Simulation summary

| Compound | Case | Method | Remark | Thermodynamic threshold (T = 0 K) [eV] |
|---|---|---|---|---|
| dissociative attachment process e + ZnClBr → Br⁻ + ZnCl in the gas phase | - | r2SCAN-D4//ωB97X-D3(BJ) | not checked against measurements | 0.53 |
| the gas-phase dissociative ionization e⁻ + Ti(vinyl)(OMe)3 → Ti(vinyl)(OMe)2⁺ (rearranged) + OCH3 + 2 e⁻ | - | PBE0-D3(BJ)//ωB97X-D3(BJ) | not checked against measurements | 10.45 |
| gas-phase dissociative ionization e⁻ + 1-C6H12 → CH3CH2CH2CHCHCH2 + H⁺ + 2 e⁻ | parent molecule: 1-hexene | CCSD(T)//ωB97X-D3(BJ) | - | 17.21 |
| electron-impact cracking of RhOI gas to RhO⁺ + I + 2e⁻ | - | CCSD(T)//ωB97X-D3(BJ) | not checked against measurements; some of this molecule's thresholds have a large triples correction | 10.96 |